DFT results

rhombohedral ordered Sc0.5In0.5N (R-3m, #166), (0001) biaxial strain, ε = -3.6% / DFT-PBEsol (remark: without LO-TO splitting) / top optical phonon 626 cm⁻¹
MgZnTe2 (P3m1) / DFT (LDA) (remark: without LO-TO splitting) / top optical phonon 273 cm⁻¹
orthorhombic Hf3 O8 Sn1 (Immm, #71) / DFT-PBEsol (remark: without LO-TO splitting) / top optical phonon 775 cm⁻¹
orthorhombic titanium monosilicide (Cmmm, #65), under 2.5 GPa pressure / DFT-PBEsol (remark: without LO-TO splitting) / top optical phonon 375 cm⁻¹
hexagonal Bi2 In3 K3 (P-6m2, #187) / PET-OMat-S (machine-learned potential) (remark: without LO-TO splitting) / top optical phonon 148 cm⁻¹
rock-salt lanthanum phosphide (Fm-3m, #225), (001) biaxial strain, ε = +3% / PET-OMAD-S (machine-learned potential) (remark: without LO-TO splitting) / top optical phonon 185 cm⁻¹
orthorhombic Fe1 S1 Te1 (Pmn21, #31), under +2.25% shear between [001] and [100] / DFT-PBEsol (remark: without LO-TO splitting) / top optical phonon 363 cm⁻¹
tetragonal Ga1 Na1 Se2 (I4/mcm, #140) / MACE-MPA-0 (machine-learned potential) (remark: without LO-TO splitting) / top optical phonon 258 cm⁻¹
cubic K2 Nb1 O6 V1 (Fm-3m, #225) / DFT-PBEsol (remark: without LO-TO splitting) / top optical phonon 845 cm⁻¹
tetragonal As1 B2 N1 (P-4m2, #115), +1% (110) biaxial strain, out-of-plane dimension fixed / DFT-r2SCAN (remark: doubtful: the differences between the cells may be largely numerical noise or rounding; without LO-TO splitting) / top optical phonon 850 cm⁻¹
trigonal Al2 Cu1 (P-3m1, #164), (11-20) biaxial strain, ε = +1.5% / DFT-PBEsol (remark: without LO-TO splitting) / top optical phonon 330 cm⁻¹
wurtzite magnesium telluride, (0001) biaxial strain, ε = +1% / DFT-PBE (remark: without LO-TO splitting) / top optical phonon 249 cm⁻¹
monoclinic Cl6 Mg2 Zn1 (C2/m, #12), +2% (001) biaxial strain, out-of-plane dimension fixed / PBE+D3(BJ) (remark: without LO-TO splitting) / top optical phonon 310 cm⁻¹
orthorhombic Hf1 O4 Sn1 (Cmmm, #65), (001) biaxial strain, ε = +2% / DFT-PBEsol (remark: without LO-TO splitting) / top optical phonon 727 cm⁻¹
rhombohedral strontium nitride chloride (R-3m, #166), -4.5% (0001) biaxial strain, out-of-plane dimension fixed / DFT-PBE (remark: without LO-TO splitting) / top optical phonon 425 cm⁻¹
orthorhombic Nb1 O6 Pb2 Sb1 (Pmm2, #25) / SevenNet-l3i5 (machine-learned potential) (remark: without LO-TO splitting) / top optical phonon 805 cm⁻¹